Simulation summary

Crystal & System & Functional & Remark & Result \\
\hline
c-Si & Sb_Si–Zn_Si, charge 0, spin 1/2, about Cs symmetry, nucleus: Si with 3 Si at 2.33 to 2.36 Å and 1 Zn at 2.40 Å, with the most spin, mean of 2 alike & r2SCAN on HSE06 geometries & probably depends on the cell's size & local spin population from Voronoi analysis 0.133 electrons \\
4H-SiC & Oᵢ, 4H polytype, charge -1, spin 1/2, about Cs symmetry, nucleus: Si with 1 O at 1.63 Å and 3 C at 1.86 to 1.88 Å, with the most spin & PBEsol on HSE06 geometries & this charge is never the stable one; probably depends on the cell's size & local spin population from Voronoi analysis 0.148 electrons \\
monoclinic HfO₂ & C_O–V_O, charge -1, spin 1/2, on the O site with 4 Hf at a mean 2.20 Å and the O site with 3 Hf at a mean 2.08 Å, about C1 symmetry, nucleus: Hf with 6 O at 2.09 to 2.29 Å and 1 C at 2.17 Å, 6.12 Å from the atom with the most spin & HSE06 hybrid DFT & - & local spin population from Voronoi analysis 0.015 electrons; net s-electron spin within the atom's projector augmented-wave sphere 0.001 electrons; PAW-sphere p spin population of the atom 0.001 electrons; d-orbital spin population in the atom's PAW sphere 0.012 electrons \\